Formula; System; Method; Remark; Result
c-[CCH(O)CH2CH2CCHCH2CH]* → CCHCH2CHCCH2CH2CHO* on Ru(0001); -; rev-vdW-DF2; this method missed its lab check; activation barrier from the adsorbed reactant 0.48 eV
bare GaAs(110); "band of the Hf-Cl stretch of Cl bonded to Hf (the lower in wavenumber of 2 such; 2 modes per cell) at the reacting site after the step HfCl4 → HfCl3* + Cl*, 1.4 nm² cell"; r²SCAN+rVV10; the product may have lower forms; "harmonic wavenumber of the band's lowest mode 361 cm-1; harmonic wavenumber of the band's highest mode 369 cm-1"
step in which adsorbed CH2C(O)CHC(CH)O and adsorbed O react to give adsorbed CH2C(O)CHC(C)O and adsorbed OH on Co(0001); -; rev-vdW-DF2; this method missed its lab check; activation barrier from the separately adsorbed reactants 1.44 eV
low-density a-InGaZnO4 (ρ = 4.75 g/cm³); "In atom (with a share of the trapped electrons; neighbours O at 2.12 and 2.19 Å; nearest metal In at 3.39 Å; 3.6 Å from the defect) at interstitial H (charge -1; as a hydroxyl; nearest metals Zn at 2.5 Å, In at 2.7 Å, In at 2.7 Å, Ga at 2.9 Å and Ga at 3.6 Å)"; r²SCAN; "a learned potential made the glass; it may ionize in a larger cell; metals trap two of the electrons, and in HSE06 such forms are almost never as stable as charge +1"; gain of s electrons in the atom's sphere (relative to the same atom without the defect) 0.34
InP (F-43m) with C on 3.12% of the P sites (6.1×10²⁰ cm⁻³); periodic array of neutral dopants, at the undoped r2SCAN+rVV10 lattice, no spin-orbit coupling; r²SCAN; not checked against measurements; Fermi level below the valence band edge (undoped host with as many holes in jellium) 0.175 eV
m-ZrO2(-111) hydroxylated with 4.5 bridging OH nm⁻²; reaction SiMe3(NMe2) → SiMe3* + NMe2* (SiMe3(NMe2) = (dimethylamino)trimethylsilane), supercell area of 1.33 nm²; rev-vdW-DF2//r²SCAN+rVV10; "r2SCAN+rVV10 missed its lab check on barriers; the saddle may be that of another motion"; transition-state energy (relative to the separated reactants) 0.39 eV
wurtzite-structure ZnO with 33.3% of its cation sites occupied by Mg; (0001) film, +2% biaxial strain, one Zn32Mg16O48 SQS; LDA; not checked against measurements; electromechanical coupling kt² 21.7 %
gaseous GeBrI3; name: bromotriiodogermane; CCSD(T)//ωB97X-D3(BJ); not checked against measurements; "adiabatic ionization energy (the cation is rearranged) 9.27 eV; adiabatic electron affinity 2.53 eV"
surface-fluorinated β-Ga2O3(010), 11.6 F nm⁻²; reaction Ga(OH)2* + F* → Ga vacancy + GaF(OH)2(g) at a top Ga atom (originally bonded to 3 F and 2 O), cell area 1.37 nm²; RPBE//r²SCAN+rVV10; "not checked against measurements; the surface is metastable, as it has a lower form"; desorption energy of the etch product 2.63 eV
wurtzite-structure Zn0.67Mg0.33O with 16.7% of its cation sites occupied by Be; zero stress, one Zn24Mg16Be8O48 special quasirandom structure (SQS), single-domain; r²SCAN+rVV10; not checked against measurements; "elastic constant C11 225 GPa; elastic constant C12 123 GPa; elastic constant C13 111 GPa; elastic constant C33 211 GPa; elastic constant C44 52 GPa"
P42/nmc tetragonal Hf0.5Zr0.5O2, Sc on 6.25% of cation sites, compensating O vacancies on 1.56% of O sites; ε_xx = ε_yy = 0% referred to the polar phase's (111) plane, this phase's own lowest-energy orientation, one SQS realization, Hf15Zr15Sc2O63; r²SCAN; not checked against measurements; "shortest edge of the pseudocubic cell 5.074 Å; middle edge of the pseudocubic cell 5.076 Å; longest edge of the pseudocubic cell 5.196 Å"
GeF + F⁺ + 2e⁻ channel in the electron ionization of gas-phase GeF2; -; CCSD(T)//ωB97X-D3(BJ); not checked against measurements; thermochemical threshold energy at 0 K 22.99 eV
gaseous C2H3Cl; name: chloroethylene; ωB97M-V//ωB97X-D3(BJ); -; "vertical ionization energy 10.00 eV; adiabatic ionization energy 9.75 eV"
CCCHCHCC* dissociation into CCHCHCC* and C* on Mo(111); -; RPBE//rev-vdW-DF2; -; activation barrier from the adsorbed reactant 1.08 eV
P/δ-Ni2Si(100), Ni-terminated, axes b < a < c; A = 1.05 nm²; rev-vdW-DF2; -; "work function (1.0 per nm²) 5.04 eV; mean Bader charge per adsorbate (1.0 per nm²) -0.46 e; work function (3.8 per nm²) 5.09 eV; mean Bader charge per adsorbate (3.8 per nm²) -0.24 e; work function (5.7 per nm²) 5.11 eV; mean Bader charge per adsorbate (5.7 per nm²) -0.25 e"
monolayer GeSe (SnS type); at +1% biaxial strain, in a form with the polar displacement turned along the zigzag axis, on the polar form's lattice; r²SCAN+rVV10; not checked against measurements; energy relative to the polar form 573.54 meV per 4-atom cell